DFT results

- bare TiN(100), surface Ti atom (bonded to 5 N, and to Cl of the adsorbate; level with the adsorbate-free surface's top heavy atom; one of 3 alike) beside reacted GaCl3 (split into ClGa (on Ti) and 2 × Cl (on Ti)), coverage 0.86 per nm²: PBEsol ΔSCF on r²SCAN+rVV10 geometries (remark: its lab check passed, but had no case like this; its calibration, in a metal, may not carry over; other products may be lower) BE(Ti 2p3/2) relative to the Fermi edge with single-line experimental calibration 455.08 eV
- clean anatase-TiO2(101) slab, surface Ti atom (bonded to 5 O, and to I of the adsorbate; 0.8 Å below the adsorbate-free surface's top heavy atom; one of 2 alike) beside intact adsorbed SiH2I2, surface coverage 0.86 nm⁻²: HSE06 ΔSCF on r²SCAN+rVV10 geometries (remark: its lab check passed, but had no case like this; its calibration, in a metal, may not carry over; at best metastable, as a reacted form is lower; less sure for a transition metal in a compound) Ti 2p3/2 core ionization energy (relative to the vacuum level of the surface with no adsorbate, calibrated using one experimental peak) 463.49 eV
- bare C54-TiSi2(001), surface Ti atom (bonded to 8 Si, and to Cl of the adsorbate; 0.1 Å above the adsorbate-free surface's top heavy atom; one of 2 alike) beside reacted SOCl2 (split into S (on Si and Ti), O (on Si and Ti) and 2 × Cl (on Ti)), coverage 0.64 per nm²: RPBE ΔSCF on r²SCAN+rVV10 geometries (remark: its lab check passed, but had no case like this; the thin slab distorts; the surface is metastable, as it has a lower form; its calibration, in a metal, may not carry over; other products may be lower) BE(Ti 2p3/2) relative to the Fermi edge with single-line experimental calibration 454.20 eV